Calculated properties

Q: What does r²SCAN give for the 4H-SiC(000$\bar{1}$)/scandium diboride interface?
A: The specific interfacial energy is 0.77 J/m2.

Task: estimate the r²SCAN result for Mo on 6H-SiC(000-1).
Answer: specific interfacial energy 1.78 J/m2

Task: estimate the r²SCAN result for the silicon(110)/cobalt monosilicide interface, with Zr segregation.
Answer: specific interfacial energy 0.93 J/m2

Q: What does r²SCAN give for the H-terminated diamond(110)/CuAl interface?
A: The specific interfacial energy is 0.60 J/m2.

Task: estimate the r²SCAN result for the InGaAs$_{2}$(110)/copper interface.
Answer: specific interfacial energy 1.08 J/m2

Q: What does r²SCAN give for the α-Ga$_{2}$O$_{3}$(0001)/dimolybdenum boride interface?
A: The specific interfacial energy is 2.17 J/m2.

Task: estimate the r²SCAN result for Ni on AlN(000-1).
Answer: specific interfacial energy 2.65 J/m2

Q: What does r²SCAN give for the InAlP$_{2}$(001)/niobium diboride interface?
A: The specific interfacial energy is 1.03 J/m2.

Q: What does r²SCAN give for TiNi3 on diamond(111)?
A: The specific interfacial energy is 3.40 J/m2.

Task: estimate the r²SCAN result for the InGaP$_{2}$(110)/NbIr interface.
Answer: specific interfacial energy -0.02 J/m2

Task: estimate the r²SCAN result for ScNi on 4H-SiC(000-1).
Answer: specific interfacial energy 0.84 J/m2

Task: estimate the r²SCAN result for the aluminum phosphide (001)/trichromium silicide interface.
Answer: specific interfacial energy 1.70 J/m2

Q: What does r²SCAN give for the β-Ga$_{2}$O$_{3}$(010)/Pd$_{2}$B interface?
A: The specific interfacial energy is 1.27 J/m2.

Q: What does r²SCAN give for the zinc oxide (0001)/BeCu interface?
A: The specific interfacial energy is -2.32 J/m2.

Q: What does r²SCAN give for TaV2 on 4H-SiC(0001)?
A: The specific interfacial energy is 0.37 J/m2.

Q: What does r²SCAN give for the 4H-SiC(0001)/lanthanum hexaboride interface?
A: The specific interfacial energy is 2.89 J/m2.

Q: What does r²SCAN give for the silicon(001)/Ti$_{2}$Pd interface?
A: The specific interfacial energy is 0.04 J/m2.

Q: What does r²SCAN give for ScGa3 on Ge(110)?
A: The specific interfacial energy is 0.42 J/m2.

Q: What does r²SCAN give for the germanium(001)/molybdenum disilicide interface?
A: The specific interfacial energy is 2.01 J/m2.

Q: What does r²SCAN give for the InAlP$_{2}$(001)/Ti$_{2}$Cu$_{3}$ interface?
A: The specific interfacial energy is -0.61 J/m2.

Task: estimate the r²SCAN result for the InGaAs$_{2}$(001)/lanthanum tristannide interface.
Answer: specific interfacial energy -0.15 J/m2

Task: estimate the r²SCAN result for the silicon(111)/Pt$_{3}$Pb interface.
Answer: specific interfacial energy -2.30 J/m2

Q: What does r²SCAN give for CaSi on Si(001), with segregated Pt?
A: The specific interfacial energy is 0.26 J/m2.

Q: What does r²SCAN give for the β-Ga$_{2}$O$_{3}$(100)/PtCoO$_{2}$ interface?
A: The specific interfacial energy is 0.42 J/m2.